- MnFeAsCl (P3m1), at 4 GPa: GGA-PBEsol volume 15.3 Å³/atom
- 4H-metallic silver (P6₃/mmc), under biaxial strain of +2.4% in the (0001) plane, other dimensions fixed: vdW-DF-cx density of states within about 0.2 eV of the Fermi level 0.274 states/eV per atom, mean Fermi velocity 13.72 10⁵ m/s, mean in-plane stress, positive in tension 5.458 GPa